Calculated properties

RPBE on rescaled r²SCAN geometries predicts that O trapped at a vacancy of C in Ta2C (space group P-3m1) (remark: not checked against measurements) has a base-10 logarithm of the number of vacancies per host atom needed to bind half of the oxygen atoms at 100 °C of -33.0, a base-10 logarithm of the number of vacancies per host atom needed to bind half of the oxygen atoms at 400 °C of -18.6 and a base-10 logarithm of the number of vacancies per host atom needed to bind half of the oxygen atoms at 800 °C of -11.8.